m-zirconium dioxide, Au substituting for Zr, overall spin moment 1 μB when the defect charge is -4, 0 μB when it is -5 / HSE06 (remark: it has rearranged away from the named sites; one charge is never the lowest (negative U); an unsure charge correction; such energies were too low in their lab check) / vertical excitation energy from the defect level to the CBM, initial charge state -5 2.41 eV
rutile titania, Cr substituting for Ti, overall spin moment 0 μB when the defect charge is +2, 1 μB when it is +1 / DD-r2SCAN (remark: a lower electronic state was found; depends on the cell's size; the host also self-traps holes; such values missed their lab check) / vertical excitation energy from the VBM to the defect level, initial charge state +2 1.61 eV
monoclinic HfO2 (space group P21/c), Ba on Hf's site next to interstitial H, net spin 0 μB at charge +1 and 1 μB at charge 0 / HSE06 (remark: one charge is never the lowest (negative U); the host also self-traps holes; such energies were too low in their lab check) / vertical excitation energy from the VBM to the defect level, initial charge state +1 5.49 eV